DFT (r2SCAN) run on AlZn2Mg4 in R-3m finished: CIE 1976 lightness = 91, CIELAB a* = 1, CIELAB b* = 0.00, CIELAB chroma C* = 1
DFT (r2SCAN) run on ZnKFr2F6 in Fm-3m finished: CIE 1976 lightness = 46, CIELAB a* = -24, CIELAB b* = 3, CIELAB chroma C* = 24
DFT (r2SCAN) run on GdRh4Cd in F-43m finished: CIE 1976 lightness = 84, CIELAB a* = 1, CIELAB b* = 3, CIELAB chroma C* = 3
DFT (r2SCAN) run on NiLaB4 in I4/mmm finished: CIE 1976 lightness = 71, CIELAB a* = 4, CIELAB b* = 2, CIELAB chroma C* = 4
DFT (r2SCAN) run on Pt3CuZn4 in I4/mmm finished: CIE 1976 lightness = 81, CIELAB a* = 3, CIELAB b* = 6, CIELAB chroma C* = 7
DFT (r2SCAN) run on VWB2 in Amm2 finished: CIE 1976 lightness = 78, CIELAB a* = -1, CIELAB b* = 4, CIELAB chroma C* = 4
DFT (r2SCAN) run on Pt4Pd2La2P in I4/mmm finished: CIE 1976 lightness = 72, CIELAB a* = 4, CIELAB b* = -2, CIELAB chroma C* = 5
DFT (r2SCAN) run on rocksalt InSe finished: CIE 1976 lightness = 48, CIELAB a* = -5, CIELAB b* = -32, CIELAB chroma C* = 33